According to a mean-field microkinetic model on rev-vdW-DF2 (worse than guessing on published processes), thermal ALD of NbSi2 on Si-terminated NbSi2(10-12) from NbH3Cp2, then SiH4, then H2 (doses: 10 Pa for 2 s then 100 Pa for 10 s then 100 Pa for 10 s, with 5 s purges) (remark: this model missed its lab check; the model has no sink for the precursor's carbon, so any that stays limits growth; saturation is unsure, as dense layers rebuild the surface; no growth of NbSi2, with solid SiC favoured; that may be false, as this functional puts deposition too far uphill) has a net Nb growth per cycle at 100 °C of 0.00 atoms/nm², a net Si growth per cycle at 100 °C of 0.00 atoms/nm², a net Nb growth per cycle at 200 °C of 0.00 atoms/nm², a net Si growth per cycle at 200 °C of 0.00 atoms/nm², a net Nb growth per cycle at 300 °C of 0.00 atoms/nm² and a net Si growth per cycle at 300 °C of 0.00 atoms/nm².